Calculated properties

WC predicts that Mg₂SiAl₂ (P2/m, monoclinic) (remark: doubtful: it includes the strain energy of another functional's geometry) has a ΔHf of 0.0 eV atom⁻¹.

r²SCAN gives LaCN₂Cl (P2₁/m, monoclinic) an average bond length from Cl to its 16 closest atoms of 3.265 Å.

r²SCAN predicts that KNaPo (P4/nmm, tetragonal) has a strong-absorption onset (α = 10 μm⁻¹) of 3.028 eV, a reflectance R at λ = 589 nm of 18.37 %, a RI at 589 nm of 2.473, an optical constant k at λ = 589 nm of 0.239, a RI at 193 nm of 1.216 and an optical constant k at λ = 193 nm of 1.521.

GGA-PBEsol predicts that Hf₂InN (R3̄m, rhombohedral) has a DOS near EF (about ±0.4 eV) of 0.364 states/eV per atom.

MVS gives NiGe₂ (Fm3̄m, cubic) a computed bandgap of 0.0 eV.

r²SCAN predicts that TiCd (P4/nmm, tetragonal) has a DOS near EF (about ±0.4 eV) of 0.653 states/eV per atom.

GGA-PBEsol predicts that delafossite CuCoO2 (R-3m) has a ΔHf of -1.0 eV atom⁻¹.

GGA-PBEsol gives LuScNi₂Al₄ (Amm2, orthorhombic) ((1,1) superlattice) a ΔHf of -0.7 eV atom⁻¹.

SevenNet-l3i5 (machine-learned potential) gives CoPdMnNi (P3m1, trigonal) ((3,3) superlattice) an incompressibility of 250 GPa.

PET-OMat-S (machine-learned potential) gives TaMoRu₂Si₂ (Pmm2, orthorhombic) ((1,1) superlattice) a G_Hill of 86.95 GPa, an isotropic Young's modulus in the Voigt–Reuss–Hill (VRH) scheme of 231.9 GPa, a VRH Poisson's ratio of 0.334, a longitudinal sound speed in the polycrystalline material of 5.840 km/s, a polycrystalline transverse sound velocity of 2.919 km/s and a θD from the mean sound velocity of 399.7 K.

r²SCAN predicts that CaCo₂SiGe (I4mm, tetragonal) has a length of lattice vector a of 3.902 Å, a lattice constant c of 10.09 Å, a volumetric mass density of 5.594 g/cm^3, a nearest-neighbor distance averaged over all atoms of 2.419 Å and an average bond length from Co to its 4 closest atoms of 2.280 Å.

EAM (force field) gives MoWFe₂Pt₄ (P4/mmm, tetragonal) ((1,1) superlattice) a mean atomic volume of 14 Å³ per atom.

r²SCAN predicts that NbAu₄Ag (P4/mmm, tetragonal) has a mean atomic volume of 17 Å³ per atom.

GGA-PBEsol gives Co₈N (Fm3̄m, cubic) a mean atomic volume of 10 Å³ per atom.

r²SCAN-L predicts that α-LaC₂ has a ΔHf of -0.4 eV atom⁻¹. Experimentally, it has a formation enthalpy of -17 kcal/mol (298 K).

r²SCAN+D3(BJ) gives ZrSnS₂TeSe (Pm, monoclinic) ((2,2) superlattice) an average bond length from Se to its 3 closest atoms of 2.716 Å and an average bond length from Te to its 3 closest atoms of 2.931 Å.